Simulation summary

Compound & Symmetry & Theory & Remark & E$_{ads}$(dissociated CH$_4$, adjacent fragments, this run's functional) [eV] \\
\hline
(100)-oriented V$_2$O$_5$ surface & C2, monoclinic & r²SCAN+rVV10 & on (100), next to O & 0.27 \\